Simulation summary

Crystal & Space group & Case & Method & Result & experiment \\
\hline
LuBrI$_{2}$ & #11 & (010) plane strained biaxially by +1.5% & rVV10 & strain-induced change in total energy 1.207 meV atom⁻¹; mean in-plane stress σ$_{∥}$ (positive = tensile) 0.358 GPa & - \\
lead niobate & #12 & - & HSEsol & theoretical minimum direct energy gap 4.012 eV; arithmetic mean of the Voigt and Reuss shear moduli 47.82 GPa; Young's modulus E in the Hill approximation 124.3 GPa; Poisson's ratio (Voigt–Reuss–Hill average) 0.299; aggregate compressional wave velocity V$_{P}$ 5.177 km s⁻¹; v$_{t}$ (polycrystal) 2.769 km s⁻¹ & PbNb2O6 (phase not stated): Young's modulus = 29 GPa (ceramic, 298 K); PbNb2O6 (Amm2): longitudinal speed of sound = 2.75 km/s (ceramic, thickness direction of transducer element) \\